Computed values

Compound & Space group & Case & Method & Remark & Result \\
\hline
cubic W & No. 229 & Si randomly substituted for W, defect-to-lattice-site ratio 3.0:100 & PBEsol & - & shortest Si–Si distance 2.87 Å; smallest separation between any silicon atom and its nearest tungsten neighbour 2.65 Å; shortest W–W distance 2.68 Å \\
CoSi & P213 & randomly placed Co atoms on Si sites, 12.0 per 100 lattice sites, or 24% of the Si sites, begun with parallel moments & PBEsol & - & shortest Si–Si distance 2.63 Å; smallest separation between any silicon atom and its nearest cobalt neighbour 2.21 Å; shortest Co–Co distance 2.27 Å \\
orthorhombic IrSi & No. 62 & vacancies created by randomly removing Si atoms, 12.0 defects per 100 lattice sites, i.e. 24% of the Si sublattice & PBEsol & a cell changed shape, which a film might not allow & shortest Si–Si distance 2.50 Å; smallest separation between any silicon atom and its nearest iridium neighbour 2.28 Å; shortest Ir–Ir distance 2.43 Å \\
tetragonal Mo$_{2}$N & No. 141 & Si randomly substituted for Mo, 12.0 defects per 100 lattice sites, i.e. 18% of the Mo sublattice & PBEsol & the perfect host distorts too; even the perfect host changes shape in PBEsol, so it may not keep this structure; a cell changed shape, which a film might not allow & shortest Si–Si distance 2.37 Å; smallest separation between any silicon atom and its nearest nitrogen neighbour 1.78 Å; smallest separation between any silicon atom and its nearest molybdenum neighbour 2.41 Å; shortest N–N distance 2.40 Å; smallest separation between any nitrogen atom and its nearest molybdenum neighbour 1.96 Å; shortest Mo–Mo distance 2.51 Å \\
cubic Mo$_{3}$Si & No. 223 & Si randomly substituted for Mo, 12.0 defects per 100 lattice sites, i.e. 16% of the Mo sublattice & PBEsol & - & shortest Si–Si distance 2.31 Å; smallest separation between any silicon atom and its nearest molybdenum neighbour 2.35 Å; shortest Mo–Mo distance 2.37 Å \\
orthorhombic Rh$_{2}$Si & No. 62 & Rh randomly substituted for Si, 6.2 defects per 100 lattice sites, i.e. 19% of the Si sublattice & PBEsol & the perfect host distorts too & shortest Si–Si distance 3.22 Å; smallest separation between any silicon atom and its nearest rhodium neighbour 2.35 Å; shortest Rh–Rh distance 2.48 Å \\
cubic TaC & No. 225 & Si randomly substituted for Ta, 12.0 defects per 100 lattice sites, i.e. 24% of the Ta sublattice & PBEsol & - & shortest Si–Si distance 2.85 Å; smallest separation between any silicon atom and its nearest tantalum neighbour 2.89 Å; smallest separation between any silicon atom and its nearest carbon neighbour 1.97 Å; shortest Ta–Ta distance 2.99 Å; smallest separation between any tantalum atom and its nearest carbon neighbour 2.13 Å; shortest C–C distance 2.75 Å \\
HfSi & Pnma & randomly placed Si vacancies, 6.2 per 100 lattice sites, or 12% of the Si sites & PBEsol & - & shortest Si–Si distance 2.38 Å; smallest separation between any silicon atom and its nearest hafnium neighbour 2.62 Å; shortest Hf–Hf distance 3.15 Å \\
orthorhombic Ru$_{2}$Si & No. 62 & vacancies created by randomly removing Ru atoms, 6.2 defects per 100 lattice sites, i.e. 9% of the Ru sublattice & PBEsol & - & shortest Si–Si distance 2.76 Å; smallest separation between any silicon atom and its nearest ruthenium neighbour 2.27 Å; shortest Ru–Ru distance 2.51 Å \\
cubic RuSi & No. 221 & Ru randomly substituted for Si, 6.1 defects per 100 lattice sites, i.e. 12% of the Si sublattice & PBEsol & - & shortest Si–Si distance 2.67 Å; smallest separation between any silicon atom and its nearest ruthenium neighbour 2.30 Å; shortest Ru–Ru distance 2.44 Å \\
cubic TiN & No. 225 & Si randomly substituted for Ti, 5.8 defects per 100 lattice sites, i.e. 12% of the Ti sublattice & PBEsol & - & shortest Si–Si distance 2.75 Å; smallest separation between any silicon atom and its nearest titanium neighbour 2.85 Å; smallest separation between any silicon atom and its nearest nitrogen neighbour 1.82 Å; shortest Ti–Ti distance 2.81 Å; smallest separation between any titanium atom and its nearest nitrogen neighbour 2.01 Å; shortest N–N distance 2.55 Å \\
Ni2Si & Pnma & randomly placed Si vacancies, 12.0 per 100 lattice sites, or 36% of the Si sites & PBEsol & the lattice partly rebuilt itself on relaxing; not fully relaxed & shortest Si–Si distance 2.71 Å; smallest separation between any silicon atom and its nearest nickel neighbour 2.16 Å; shortest Ni–Ni distance 2.24 Å \\
tetragonal Ta$_{2}$Si & No. 140 & vacancies created by randomly removing Ta atoms, 6.2 defects per 100 lattice sites, i.e. 9% of the Ta sublattice & PBEsol & - & shortest Si–Si distance 2.39 Å; smallest separation between any silicon atom and its nearest tantalum neighbour 2.52 Å; shortest Ta–Ta distance 2.67 Å \\
orthorhombic NiSi & No. 62 & Ni randomly substituted for Si, 12.0 defects per 100 lattice sites, i.e. 24% of the Si sublattice & PBEsol & the lattice partly rebuilt itself on relaxing; a cell changed shape, which a film might not allow & shortest Si–Si distance 2.45 Å; smallest separation between any silicon atom and its nearest nickel neighbour 2.20 Å; shortest Ni–Ni distance 2.33 Å \\
hexagonal Pd$_{2}$Si & No. 189 & vacancies created by randomly removing Si atoms, 3.2 defects per 100 lattice sites, i.e. 10% of the Si sublattice & PBEsol & many defects may have changed form on relaxing & shortest Si–Si distance 3.10 Å; smallest separation between any silicon atom and its nearest palladium neighbour 2.32 Å; shortest Pd–Pd distance 2.66 Å \\